Calculated properties

HISS predicts that In substituting for Al in Ta5Al3C (P-31m) (1 in 18) has a density of electronic states g(E) within roughly 0.4 eV on either side of the Fermi level of 0.257 states/eV per atom. HSE gives a neutral O interstitial in CuGe2P3 (Imm2) (30-atom cell) a density of electronic states g(E) within roughly 0.4 eV on either side of the Fermi level of 0.027 states/eV per atom.